{"compound": "W3MoB8", "space_group": "P3m1", "system": "O substituting for B (site 6 of 8), 12.5% O", "method": "RPBE", "density of states within about 0.4 eV of the Fermi level [states/eV per atom]": 0.326}
{"compound": "ordered W0.5Mo0.5Te2", "system": "two-dimensional structure", "method": "PBE", "density of states within about 0.4 eV of the Fermi level [states/eV per atom]": 0.257}
{"compound": "calcium copper hydride (CaCuH3)", "space_group": "Pm-3m", "system": "Co_{Cu}, substitution level 1/8", "method": "PBE", "density of states within about 0.4 eV of the Fermi level [states/eV per atom]": 0.123}
{"compound": "Sm-type elemental lithium", "system": "V_{Li}^0 (site 1 of 2), 48-atom simulation cell", "method": "LAK", "density of states within about 0.4 eV of the Fermi level [states/eV per atom]": 0.410}
{"compound": "Ru4GeSi", "space_group": "Pmn21", "method": "PBE", "density of states within about 0.4 eV of the Fermi level [states/eV per atom]": 0.822}
{"compound": "GeSi3C3Sn", "space_group": "P3m1", "system": "(0001) biaxial strain ε_∥ = -1.5%, ordered-cell indexing", "method": "GFN1-xTB (tight binding)", "density of states within about 0.4 eV of the Fermi level [states/eV per atom]": 0.223}
{"compound": "CoNi2S4", "space_group": "Fddd", "system": "Bi substituting for Co, 1 in 4", "method": "r2SCAN", "density of states within about 0.4 eV of the Fermi level [states/eV per atom]": 0.570}
{"compound": "lanthanum mercury copper antimonide (La2HgCuSb4)", "space_group": "P-4m2", "method": "PBE", "remark": "doubtful", "density of states within about 0.4 eV of the Fermi level [states/eV per atom]": 0.254}
{"compound": "In4CN3", "space_group": "Pm-3m", "system": "N_{i}^0, 32-atom simulation cell", "method": "rSCAN", "remark": "doubtful", "density of states within about 0.4 eV of the Fermi level [states/eV per atom]": 0.207}
{"compound": "titanium cobalt indium nitride (TiCo2InN)", "space_group": "P4/mmm", "method": "r2SCAN", "density of states within about 0.4 eV of the Fermi level [states/eV per atom]": 0.584, "spin polarisation near the Fermi level [%]": -32.42, "largest spin moment on one atom [μB]": 1.397}
{"compound": "copper gallium ditelluride", "space_group": "R3m", "method": "r2SCAN", "density of states within about 0.4 eV of the Fermi level [states/eV per atom]": 0.177}
{"compound": "MoN", "space_group": "P63/mmc", "system": "W substituting for Mo (site 1 of 2), 25% W", "method": "LDA", "density of states within about 0.4 eV of the Fermi level [states/eV per atom]": 0.385}
{"compound": "tungsten ruthenium silicide (WRuSi)", "space_group": "P31m", "system": "V_{W}^0, 27-atom simulation cell", "method": "BLYP", "remark": "doubtful: the average over energy may be far from the value at the Fermi level itself, and can even change the other way", "density of states within about 0.4 eV of the Fermi level [states/eV per atom]": 0.818}
{"compound": "BaTi2As2O", "space_group": "P4/mmm", "system": "neutral As vacancy, 24-atom cell", "method": "PBEsol", "density of states within about 0.4 eV of the Fermi level [states/eV per atom]": 0.688}
{"compound": "FeB-type hafnium monosilicide", "space_group": "Pnma", "system": "Zr_{Hf}, substitution level 1/16", "method": "r2SCAN", "density of states within about 0.4 eV of the Fermi level [states/eV per atom]": 0.256}
{"compound": "Cu3Au-type MnNi3", "system": "V_{Mn}^0, 32-atom simulation cell", "method": "PBE", "density of states within about 0.4 eV of the Fermi level [states/eV per atom]": 1.144, "spin polarisation near the Fermi level [%]": -13.03, "net spin moment of the cell [μB]": 36.7, "largest spin moment on one atom [μB]": 3.257}
{"compound": "BaCu2As2", "space_group": "I4/mmm", "method": "PBEsol", "density of states within about 0.4 eV of the Fermi level [states/eV per atom]": 0.431}
{"compound": "Pd", "space_group": "Fm-3m", "method": "RPBE", "remark": "doubtful", "density of states within about 0.4 eV of the Fermi level [states/eV per atom]": 1.606}
{"compound": "titanium monoaluminide", "space_group": "Amm2", "method": "rSCAN", "density of states within about 0.4 eV of the Fermi level [states/eV per atom]": 0.835}
{"compound": "NaTiO2", "space_group": "R3m", "system": "neutral O vacancy (3-fold site), 28-atom cell", "method": "PBEsol", "density of states within about 0.4 eV of the Fermi level [states/eV per atom]": 0.444}
{"compound": "TiSeTe", "space_group": "P-6m2", "system": "Sb_{Te}, substitution level 1/8", "method": "rev-vdW-DF2", "density of states within about 0.4 eV of the Fermi level [states/eV per atom]": 0.735}
{"compound": "δ-Ni2Al3", "space_group": "P-3m1", "method": "PBEsol", "density of states within about 0.4 eV of the Fermi level [states/eV per atom]": 0.292}
{"compound": "Zr4Pd2O", "space_group": "Fd-3m", "system": "F substituting for O, 1 in 4", "method": "PBEsol", "density of states within about 0.4 eV of the Fermi level [states/eV per atom]": 1.003}
{"compound": "TaSiC2", "space_group": "P63mc", "method": "revPBE", "density of states within about 0.4 eV of the Fermi level [states/eV per atom]": 0.341}